DFT results

Within r2SCAN+rVV10, Ca<sub>3</sub>GeN in #62 is found to have a ratio of the highest to the middle plasma frequency of 9.7.
Within r2SCAN+rVV10, K3Ni2P2 in C2/m is found to have a ratio of the highest to the middle plasma frequency of 11.2.
Within r2SCAN+rVV10, WNbO<sub>2</sub>F<sub>6</sub> in #8 is found to have a ratio of the highest to the middle plasma frequency of 15.3.
Within r2SCAN+rVV10, Y<sub>6</sub>C<sub>3</sub>I<sub>7</sub> in #8 is found to have a ratio of the highest to the middle plasma frequency of 5.3.
PdLaH<sub>4</sub> in #174 was studied in r2SCAN+rVV10, where its ratio of the highest to the middle plasma frequency equals 17.8.
PtK<sub>3</sub>Ge<sub>4</sub> in #59 was studied in r2SCAN+rVV10, where its ratio of the highest to the middle plasma frequency equals 3.4.
Within r2SCAN+rVV10, CrSrBa<sub>2</sub>N<sub>3</sub> in #11 is found to have a ratio of the highest to the middle plasma frequency of 4.0.
La<sub>6</sub>Ge<sub>2</sub>I<sub>5</sub>Br<sub>2</sub> in #12 was studied in r2SCAN+rVV10, where its ratio of the highest to the middle plasma frequency equals 1.6.
Within r2SCAN+rVV10, Y7C3OI6 in Pmma is found to have a ratio of the highest to the middle plasma frequency of 1.9.
Within r2SCAN+rVV10, Th<sub>2</sub>CuTe<sub>6</sub> in #6 is found to have a ratio of the highest to the middle plasma frequency of 22.1.
Within r2SCAN+rVV10, BiYLaO<sub>2</sub> in #12 is found to have a ratio of the highest to the middle plasma frequency of 18.5.
Sr3GeN in Pnma was studied in r2SCAN+rVV10, where its ratio of the highest to the middle plasma frequency equals 8.4.